First-principles data

HSE06 on r2SCAN geometries gives an In atom (neighbours O at 2.02, 2.10, 2.10 and 2.55 Å; H at 1.84 Å; nearest metal Ga at 2.99 Å; 1.84 Å from the defect) at an O vacancy holding one H (charge 0; as H on metal; the missing O was bonded to 2 In and 2 Ga; nearest metals Ga at 1.8 Å, In at 2.0 Å, In at 2.3 Å, Ga at 2.5 Å and Ga at 3.7 Å) in amorphous InGaO_x (In/Ga = 1/2) (remark: a learned potential made the glass; it may ionize in a larger cell; this form is never the stable one in HSE06) a net s spin on the atom (in its PAW sphere) of 0.009 electrons, a net p spin on the atom (in its PAW sphere) of 0.017 electrons and a net d spin on the atom (in its PAW sphere) of 0.004 electrons.